DFT results

With HSE06 on r2SCAN geometries, we obtain for an In atom (bonded to 6 O; 2.66 Å from the defect) at interstitial H (charge +1; as a hydroxyl; nearest metals Zn at 2.4 Å, Zn at 2.5 Å, Zn at 2.5 Å, In at 2.7 Å and Ga at 2.9 Å) in amorphous InGaZnO4 (remark: such values missed their lab check, which had only other elements; a learned potential made the glass) a C_Q(¹¹⁵In) of -250 MHz.